Computed values

At the r2SCAN on r2SCAN+rVV10 geometries level, a vacuum-separated HfO2 (-111) slab containing 6 cation layers and constructed from the monoclinic structure (space group P21/c) (2 Hf of the outermost cation layer replaced by Nd, with 1 O vacancy, per 44 Å² cell, no adsorbates) (remark: the same calculation in r2SCAN+rVV10 missed its lab check) shows a segregation energy from the film's middle (negative if favorable) of -1.468 eV per Nd.